DFT results

compound	space group	functional	result
yttrium nickel borocarbide	I4/mmm	r²SCAN	net spin moment 0.0 Bohr magnetons per atom
Rh6AgGe4	P-6m2	r²SCAN	volume per atom 15 Å³/atom